Simulation summary

near-interface C_O with added F in a-SiO$_{2}$/a-InGaZnO$_{4}$ (model 2), 6.6 Å from interface 1 on the amorphous InGaZnO$_{4}$ side by HSE06 hybrid DFT (remark: one site in one model; includes a wider rearrangement of the stack; an unsure charge correction; not checked against measurements) → binding energy (positive if bound) relative to interstitial F 7.0 Å into the amorphous InGaZnO$_{4}$, Fermi level at the VBM of amorphous InGaZnO$_{4}$ -2.32 eV, binding energy (positive if bound) relative to interstitial F 7.0 Å into the amorphous InGaZnO$_{4}$, Fermi level at mid-gap of amorphous InGaZnO$_{4}$ 0.76 eV, E$_{b}$ (positive if bound) vs. interstitial F 7.0 Å into amorphous InGaZnO$_{4}$, E$_{F}$ at the conduction band minimum of amorphous InGaZnO$_{4}$ 0.76 eV